Simulation summary

Q: What does r²SCANh give for Rb4BiSb(IO3)10 (C2)?
A: The volume is 18 Å³/atom.

Task: estimate the DFT-r2SCAN result for Ir1 Pr2 Ru1 Si2 (P-4m2, no. 115).
Answer: shear modulus 55 GPa and Young's modulus 136 GPa

Task: estimate the DFT-r2SCAN result for Mo1 Sc1 (P4/nmm, no. 129).
Answer: energy of formation 0.0 eV/atom

Q: What does DFT-HSE06 give for N1 Th1 (P4/nmm, no. 129)?
A: The theoretical band gap is 0.0 eV.